We ran PBEsol ΔSCF on r2SCAN+rVV10 geometries on a surface Ir atom (bonded to 9 Ir, and to O of the adsorbate; 1.2 Å below the adsorbate-free surface's top heavy atom) beside intact adsorbed OH on Ir(111)-(2×2) with 0.25 ML of O in fcc sites (adsorbate coverage of 0.98 per nm²) and found that its Ir 4f7/2 binding energy (referenced to the Fermi level, calibrated to one measured line) is 60.81 eV and its binding energy offset of the iridium 4f7/2 photoemission peak from the substrate's own peak is 0.00 eV. We ran ωB97X-D3(BJ) on gaseous BBr2I⁺ (doublet, cation of: dibromoiodoborane) and found that its Hirshfeld partial charge on boron is 0.12 e, its min. signed Hirshfeld charge on one Br atom is 0.16 e, its highest net charge on an individual bromine atom from Hirshfeld population analysis is 0.22 e, its Hirshfeld partial charge on iodine is 0.51 e, its B Hirshfeld spin population is 0.01 and its min. Hirshfeld spin on one Br atom is 0.00. We ran r2SCAN ΔSCF on r2SCAN+rVV10 geometries on a Ni atom (bonded to 4 P) of gaseous tetrakis(trifluorophosphine)nickel (Ni(PF3)4) (in the isolated-molecule limit) (remark: its lab check passed, but lacked some of these elements; its calibration, in a metal, may not carry over; less sure for a transition metal in a compound) and found that its Ni 2p3/2 BE (vs. E_vac, one-point calibration to experiment) is 862.04 eV. We ran LAK on r2SCAN geometries on an H atom (neighbours Zn at 1.65 Å (which has 3 O), In at 2.03 Å (5 O); nearest O at 2.57 and 2.77 Å) at interstitial H (charge -1; as H on metal; nearest metals Zn at 1.6 Å, In at 2.0 Å, In at 3.3 Å, Ga at 3.4 Å and In at 3.6 Å) in a-InGaZnO (In:Ga:Zn = 2:2:1) (remark: such values missed their lab check, which had only other elements; a learned potential made the glass; usually not the lowest form at this charge; includes a lasting rearrangement of the glass) and found that its electric quadrupole coupling constant C_Q of the ²H nucleus is 0.068 MHz and its η (EFG) is 0.17. When a platinum-for-silicon substitution in β-Si₃N₄ (total magnetic moment 0 μB for q = -2 and 1 μB for q = -3) is calculated with r2SCAN + one-dimensional multiphonon theory with HSE06 coupling (remark: the spin is unsure; one vibration describes it poorly; other routes probably dominate; such values missed their lab check badly, and real capture can be far faster), the direct nonradiative multiphonon hole capture cross section at T = 300 K, initial charge state -3 is 1.1e-21 cm². We ran r2SCAN+rVV10//rev-vdW-DF2 on Al(acac)(CH3)2 adsorbed on Rh(111) (acac: acetylacetonate) (remark: the same calculation in rev-vdW-DF2 missed its lab check; a bond is so stretched that an adsorbate may be little more than its pieces; some starts fell apart, so it may be short-lived; the slab's lower magnetic state isn't used) and found that its binding energy to the surface (negative if bound) is -2.80 eV and its ΔE_form (ref. Al(s), CH₄(g), H₂O(g), H₂(g)) is 2.58 eV. We ran r2SCAN+rVV10 on F-substituted, OH-terminated amorphous Al₂O₃ (rearranged, 5.4 OH nm⁻² replaced) (1.11 nm² surface cell) (remark: a rebuilt layer, which a real surface needn't reach; one patch of a glass that a learned potential made) and found that its change in vacuum level on surface modification, aligned to the potential in the slab interior is 1.64 eV. When the gas-phase reaction Sc(Me-amd)3 → Sc(Me-amd)2 + Me-amd (Me-amd: N,N'-dimethylacetamidinate) is calculated with ωB97M-V//PBE0-D3(BJ) (remark: not checked against measurements), the enthalpy of reaction at 298 K is 453.4 kJ/mol. We ran RPBE on rescaled r2SCAN geometries on a free-standing 0.73 nm thick (100) film of PtAl (P213) (6 atomic layers, both faces Al/Pt-terminated and cut 0.92 Å above the next Al/Pt layer) (remark: not checked against measurements) and found that its energy per atom relative to the bulk crystal at 0 K is 0.310 eV per atom and its surface excess energy based on nominal area at 0 K is 1.22 J/m^2. We ran LAK on r2SCAN geometries on a Zn atom (neighbours O at 1.85, 1.90 and 2.00 Å; H at 1.81 Å; nearest metal Zn at 2.83 Å; 1.81 Å from the defect) at interstitial H (charge 0; as H on metal; nearest metals Zn at 1.8 Å, Zn at 1.8 Å, Zn at 2.1 Å, Zn at 2.4 Å and Ga at 3.0 Å) in a-InGaZnO (In:Ga:Zn = 1:3:6) (remark: a learned potential made the glass; the structure isn't a minimum in HSE06; this form is never the stable one in HSE06) and found that its s-channel spin population in the atom's projector augmented-wave sphere is -0.005 electrons, its p-projected spin density integrated over the atomic PAW sphere is 0.014 electrons and its d-projected spin population within the atomic PAW sphere is 0.040 electrons. When an ordered monolayer of the carboxylic acid C19H38O2 (R-COOH → RCOO* + ½ H2, R = octadecyl) on Cu(100) (clean surface) (4.51 molecules/nm², 2 per cell) is calculated with rev-vdW-DF2 (remark: this kind of calculation missed its lab check), the molecular layer thickness, taken as the vertical distance from the uncoated surface's top atom to the layer's top atom, H not counted is 21.3 Å. When CBr₂I → CBrI + Br (gas phase) is calculated with r2SCAN-D4//ωB97X-D3(BJ) (remark: not checked against measurements), the bond dissociation energy at 0 K is 2.53 eV.